According to ωB97X-D3(BJ), the transition state of the gas-phase ligand exchange Nb((CH3)3CN)(N(CH3)2)3 + SiH2I2 → Nb((CH3)3CN)(N(CH3)2)2I + SiH2IN(CH3)2 (singlet channel, step 2 out of 2) has a Nb–N distance (bond broken in the reaction) of 2.30 Å, a Mayer bond order for the niobium–nitrogen bond that undergoes cleavage in the reaction of 0.38, a Si–I distance (bond broken in the reaction) of 2.66 Å, a Mayer bond order for the silicon–iodine bond that undergoes cleavage in the reaction of 0.67, a Nb-I internuclear distance for the bond formed in going from reactants to products of 2.87 Å and a Mayer bond order of the Nb–I bond formed in the reaction of 0.62.

According to ωB97X-D3(BJ), an intermediate of the gas-phase ligand exchange Nb(N(CH3)2)5 + Al(CH3)3 → Nb(N(CH3)2)4(CH3) + Al(N(CH3)2)(CH3)2 (singlet, with both the old and the new bonds, off the path) has a Nb–N distance (bond broken in the reaction) of 2.32 Å, a Mayer bond order for the niobium–nitrogen bond that undergoes cleavage in the reaction of 0.43, an Al–C distance (bond broken in the reaction) of 2.06 Å, a Mayer bond order for the aluminum–carbon bond that undergoes cleavage in the reaction of 0.71, a Nb-C internuclear distance for the bond formed in going from reactants to products of 2.64 Å and a Mayer bond order of the Nb–C bond formed in the reaction of 0.48.